| compound | space group | method | nearest neighbours (Rh–Al) [Å] | nearest neighbours (La–Rh) [Å] |
|---|---|---|---|---|
| Al2LaRh2 | I4/mmm, tetragonal | r2SCAN | 2.51 | 3.18 |